First-principles data

formula & space group & case & theory & remark & result \\
\hline
BeCu3S4 & P-43m & - & DFT (PBEsol) & - & density of states within about 0.4 eV of the Fermi level 0.586 states/eV per atom; energy of mixing from BeS and CuS in the F-43m structure 28.00 meV/atom \\
monoclinic HfO2 & P21/c & (100) surface, 15.1 Å film & HSE06 hybrid DFT & - & surface energy 1.82 J/m² \\
orthorhombic Mo1 Pt2(100) slab & Immm & 5.5 Å film & r2SCAN meta-GGA & - & density of states within about 0.2 eV of the Fermi level 0.458 states/eV per atom \\
Mg2LaInSi & I4mm & - & PET-OMAD-S (machine-learned potential) & - & volume 23.3 Å³ per atom \\
hexagonal Al3 Ga2 Pt1 Sc3 & P-62m & neutral antisite scandium on the aluminum sublattice, 27-atom cell, from the pure elements & DFT (PBEsol) & - & formation energy 1.13 eV \\
trigonal C4 Hf2 Nb3 Ti3 & P3m1 & neutral hafnium vacancy (next to 6 Hf, 3 Nb and 3 Ti), 48-atom cell & r2SCAN meta-GGA & - & mean outward shift of the defect site's first shell of neighbours -0.011 Å; largest shift of a host atom 0.072 Å \\
YAg2Si2 & I4/mmm & neutral Si interstitial, 25-atom cell, from the pure elements & HSE06 hybrid DFT & doubtful: it includes the strain energy of another functional's geometry & formation energy 3.57 eV \\
rhombohedral Ag1 Bi1 Sn1 & R-3m & - & DFT-LDA & - & formation energy 0.12 eV per atom \\
tetragonal Co1 Ni2 Sb1 & P4/mmm & silicon-for-antimony substitution, 1 in 8 & DFT (PBEsol) & - & density of states within about 0.4 eV of the Fermi level 0.925 states/eV per atom \\
tetragonal Rh3 Sc2 Y1 & P4/mmm & - & r2SCAN+D3(BJ) & - & density of states within about 0.4 eV of the Fermi level 0.403 states/eV per atom \\
rhombohedral Al1 Ga4 In3 N8 & R3m & neutral indium vacancy (site 3 of 3), 48-atom cell, from the pure elements & HSE06 hybrid DFT & doubtful: it includes the strain energy of another functional's geometry & formation energy 6.16 eV \\
monoclinic Hf1 Ni4 Si4 Ti2 Zr1 & Cm & - & DFT (PBEsol) & - & formation energy -0.39 eV per atom \\
tetragonal La2 Pb1 Pd2 & P4/mbm & tin-for-lead substitution, 1 in 6 & r2SCAN meta-GGA & - & density of states within about 0.4 eV of the Fermi level 0.554 states/eV per atom \\
Ga6Te5Se & Cm & sheet, 1 layer & rVV10 & - & formation energy -0.28 eV per atom \\
IrNiCu2 & P4mm & (110) surface, 3.7 Å film & HSE12s & doubtful: it includes the strain energy of another functional's geometry & surface energy 1.15 J/m² \\
trigonal Ba1 Fe1 H8 Mg2(10-10) slab & P-3m1 & 11.7 Å film & MS2 & - & electron affinity 1.90 eV \\
trigonal As1 Ga6 P5 & P31m & sulfur-for-phosphorus substitution (site 2 of 2), 1 in 15 & DFT (PBEsol) & doubtful & substitution energy 0.33 eV \\
TiMnSb & P63/mmc & - & DFT (PBEsol) & - & density of states within about 0.2 eV of the Fermi level 1.134 states/eV per atom; spin polarisation near the Fermi level -31.23 %; largest spin moment on one atom 2.305 μB \\
Hf2 S3 Te1 & - & antimony-for-tellurium substitution in a sheet, 1 in 6 & DFT (PBEsol) & - & substitution energy 1.41 eV \\
NiAs-type AlP & P63/mmc & (11-20) surface, 8.9 Å film & r2SCAN meta-GGA & - & surface energy 1.06 J/m² \\
tetragonal B1 Co1 La1 Rh2 & P4/mmm & neutral rhodium vacancy, 30-atom cell & HSE06 hybrid DFT & - & density of states within about 0.4 eV of the Fermi level 0.298 states/eV per atom; spin polarisation near the Fermi level -16.74 %; net spin moment of the cell 8.477 μB; largest spin moment on one atom 1.742 μB \\
monoclinic Ag2 Si4 Y3 & C2/m & - & DFT-LDA & doubtful: it includes the strain energy of another functional's geometry & formation energy -0.67 eV per atom \\
orthorhombic Al1 La3 O6 & Cmc21 & phosphorus-for-oxygen substitution (site 3 of 4), 1 in 24 & DD-RSH-CAM & - & calculated gap between filled and empty levels 2.690 eV; net spin moment of the cell 1 μB; largest spin moment on one atom 0.424 μB \\
monoclinic La6 S2 Sb1 Te3 & C2/m & phosphorus-for-sulfur substitution, 1 in 6 & BEEF-vdW & - & density of states within about 0.4 eV of the Fermi level 0.655 states/eV per atom \\